Calculated properties

r2SCAN shifted to the HSE06 gap predicts that tetragonal BiAlO<sub>3</sub> (space group I4/mcm, no. 140) has a n(E ⊥ c) at 589 nm of 2.63 and a refractive index at 589 nm for light polarized along c of 2.61.
r2SCAN+U+rVV10 gives Tl2AgMnCl6 (space group I4/m) a per-atom electron population of the occupied Tl(6s) states of 2.0, a barycentre of the filled part of the Tl 6s band referenced to the Fermi energy of -3.58 eV, a per-atom electron population of the occupied Tl(6p) states of 0.7, a per-atom electron population of the occupied Ag(4d) states of 9.7, a barycentre of the filled part of the Ag 4d band referenced to the Fermi energy of -3.03 eV and a per-atom electron population of the occupied Mn(3d) states of 5.1.
r2SCAN+rVV10 predicts that BaAgMgCl6 (space group C2) has a m<sub>e</sub>* (DOS) of 7.8 m0, a 300 K effective density of conduction-band states N<sub>C</sub> of 5.5e+20 cm^-3, an energy of the next same-spin conduction band above the lowest conduction band of 4.68 eV, an effective mass of holes of 5.2 m0, a m<sub>dh</sub>* of 5.0 m0 and a hole effective density of states (Nv) at 300 K of 2.8e+20 cm^-3.
HSE gives cubic RbAg<sub>3</sub>HfS<sub>4</sub> (space group P-43m, no. 215) a calculated bandgap energy of 2.39 eV.
r2SCAN shifted to the HSE06 gap gives KCuHfF7 (space group Cmcm) a long-wavelength index of refraction of 1.49, an optical dielectric constant of 2.23, a refractive index n (λ = 589 nm) of 1.50, a birefringence in the long-wavelength limit of 0.036, a birefringence at 589 nm of 0.041 and an Abbe number of 80.
r²SCAN gives monoclinic Zr<sub>2</sub>CuZn<sub>2</sub> (space group C2/m, no. 12) a ⟨q<sub>Bader</sub>⟩(Zr) of 1.30 e, a ⟨q<sub>Bader</sub>⟩(Cu) of -0.80 e and a ⟨q<sub>Bader</sub>⟩(Zn) of -0.90 e.
r²SCAN predicts that orthorhombic CaB<sub>4</sub>S<sub>7</sub> (space group Pmn2<sub>1</sub>, no. 31) has a hull distance of 43 meV per atom, an E<sub>coh</sub> of 4.74 eV/atom and a density of 2.69 g/cm^3.
r²SCAN predicts that YNi3Cu2 (space group P6/mmm) has a bulk modulus K of 152 GPa.
r2SCAN+U shifted to the HSE06 gap predicts that monoclinic AcCoAsO<sub>6</sub> (space group C2, no. 5) has a n (λ = 589 nm, E at 18° to c) of 2.16, a refractive index at 589 nm for light polarized at 19° to a of 2.32 and a refractive index along the b axis at 589 nm of 2.35.
r2SCAN+U+rVV10 predicts that rhombohedral CrF<sub>3</sub>·3H<sub>2</sub>O (space group R3m, no. 160) has an electron effective mass of 4.60 m0.
r²SCAN gives tetragonal LaNi<sub>2</sub>GeP (space group P4/nmm, no. 129) a free-carrier plasma energy without interband screening of 4.42 eV, a lowest principal unscreened plasma frequency of 3.86 eV, a ħω of the lowest plasmon of 15.91 eV, a solar absorptance of an opaque sample of 47 %, a luminous transmittance T<sub>lum</sub> for a 10 nm thin film of 34 % and a hyperbolic spectral bandwidth Δ(ħω) of 0.00 eV.
r²SCAN predicts that hexagonal NaPt<sub>2</sub>Se<sub>3</sub> (space group P6<sub>3</sub>mc, no. 186) has a per-atom electron population of the occupied Pt(5d) states of 8.7, an occupied Pt 5d band center relative to the valence band maximum of -2.64 eV, a per-atom electron population of the occupied Se(4p) states of 4.4 and an occupied Se 4p band center relative to the valence band maximum of -3.04 eV.